compound; system; method; remark; result
O-vacancy defect near the HfO2(100) (orthorhombic)/Al2O3 (amorphous) interface; 5.1 Å deep in the a-Al2O3 layer measured from interface 2, bonded to 3 Al; HSE06; one site in one model; "net spin moment (charge state +1) 1 μB; shortest distance across the vacancy, Al-Al (charge state +1) 3.20 Å; largest Hirshfeld spin of one atom, on Al (charge state +1) 0.45 μB"
O dangling bond (backed by one Si) with added H near the interface of SiO2 on 3C-SiC(001); distance from interface 1 into the amorphous SiO2: 3.6 Å; HSE06; one site in one model; net spin moment (charge state 0) 0.00 μB
titanium on the hafnium site near the interface of a-HfO2 on a-InGaZn4O7; 0.7 Å deep in the a-HfO2 layer measured from interface 1, bonded to 5 O; HSE06; one site in one model; "net spin moment (charge state 0) 0.00 μB; length of the Ti atom's shortest bond, to O (charge state 0) 1.781 Å; intrinsic atomic orbital (IAO) charge of the Ti atom (charge state 0) 1.49 e"
arsenic vacancy with H added, close to the interface between Al2O3 and As-terminated GaAs(001); in the GaAs, 0.7 Å away from interface 1 with Al2O3, top (001) face, arsenic termination; HSE06; "one site in one model; its depth differs with its charge"; "net spin moment (charge state 0) 0.00 μB; length of the H atom's shortest bond, to Al (charge state 0) 1.654 Å; intrinsic atomic orbital (IAO) charge of the H atom (charge state 0) -0.24 e"
N3≡Ga• + SH near the polar-face SiO2/GaN interface; d = 0.6 Å into GaN, interface 1: Ga-polar GaN(0001)/SiO2; HSE06; "one site in one model; the passivant also bonds to other atoms; its depth differs with its charge"; net spin moment (charge state 0) 0.00 μB
Hf on Si's site near the interface of HfO2 on Si(001); 8.1 Å into the Si from interface 2, the lower (001) face of Si against HfO2, at a site bonded to 4 Si; HSE06; "one site in one model; its depth differs with its charge"; "net spin moment (charge state +1) 1 μB; length of the Hf atom's shortest bond, to Si (charge state +1) 2.533 Å; intrinsic atomic orbital (IAO) charge of the Hf atom (charge state +1) 0.59 e; largest Hirshfeld spin of one atom, on Hf (charge state +1) 0.16 μB"
an O vacancy with added H near the interface of orthorhombic Hf0.5Zr0.5O2(100) on amorphous SiO2; 5.9 Å into the orthorhombic Hf0.5Zr0.5O2 from interface 1; HSE06; one site in one model; "net spin moment (charge state -1) 0.00 μB; length of the H atom's shortest bond, to Hf (charge state -1) 1.998 Å; intrinsic atomic orbital (IAO) charge of the H atom (charge state -1) -0.30 e"
an O vacancy near the interface of Al2O3 on Si(001); 1.0 Å into the amorphous Al2O3 from interface 2, the lower (001) face of Si against Al2O3, at a site bonded to 2 Al + 1 Si; HSE06; one site in one model; "net spin moment (charge state 0) 0.00 μB; shortest distance across the vacancy, Si-Al (charge state 0) 2.93 Å"